First-principles data

| Crystal | System | Functional | Remark | Defect segregation energy, E_seg, from the Al₃Sc bulk to the boundary (negative for attraction) [eV] |
|---|---|---|---|---|
| diffusion of the pair of substitutional W and a vacancy on Al sites along the coincidence interface of Al3Sc(111) with O-terminated α-quartz SiO2(0001) | coincidence-site match of 3:4 surface cells, θ = 30°, SiO₂ strain 1.7%, 1.7% | RPBE | the same calculation in r2SCAN missed its lab check; an idealized interface; the defect's lowest form includes an antisite, and might come apart; a lower structure may exist | -2.39 |